Simulation summary

Within DD-PBE0 on HSE06 geometries, Ga on Al's site next to Si on Al's site in theta-Al2O3 (space group C2/m) (charge 0, spin 1/2, on the Al site with 4 O at a mean 1.77 Å and the Al site with 4 O at a mean 1.77 Å, about C1 symmetry, nucleus: O with 1 Si at 1.68 Å and 2 Al at 1.90 to 1.95 Å, 1.68 Å from the atom with the most spin) (remark: this charge is never the stable one; the sign means little, as η is near 1) is found to have a CQ(¹⁷O) of 3.91 MHz.
Within r2SCAN on HSE06 geometries, Ga on Mg's site next to N on O's site in MgO (space group Fm-3m) (charge -1, spin 1/2, about C4v symmetry, nucleus: O with 5 Mg at 2.02 to 2.11 Å and 1 Ga at 2.22 Å, 2.22 Å from the atom with the most spin, mean of 4 alike) (remark: this charge is never the stable one) is found to have a CQ(¹⁷O) of -0.64 MHz and an integrated spin magnetization in the atom's Voronoi volume of 0.063 electrons.